## AlAs (space group F$\bar{4}$3m, cubic), struck Al lattice atom, T = 0 K, N = 144 atoms, CN = 4 (As), PKA direction [1 1 0.17], 28° off the PKA→As bond vector, impact parameter b = 0.5 Å to Al 4.0 Å ahead
r2SCAN molecular dynamics results
remark: not checked against measurements; from the kinematics of one head-on collision with a free atom
kinematic threshold energy E$_{th}$ of incident Xe ions for any lasting lattice damage: 29.0 eV
threshold electron energy for any lasting knock-on damage: 173 keV

## WN (space group Pm$\bar{3}$m, cubic), Fe interstitial ($\mathrm{Fe_{i}}$)
RPBE on r2SCAN geometries results
remark: not checked against measurements
dissolution energy of Fe, referenced to bulk Fe: 0.77 eV